First-principles data

TASK run on Zn at the Ga site near the cation-terminated In0.5Ga0.5As(001) interface with Al2O3 on top, In0.5Ga0.5As side, 3.4 Å from interface 1, i.e. the upper (001) face of In0.5Ga0.5As with cation termination meeting Al2O3 (remark: one site in one model; shallow levels aren't counted) finished: stable charge across the gap of In0.5Ga0.5As = -1 e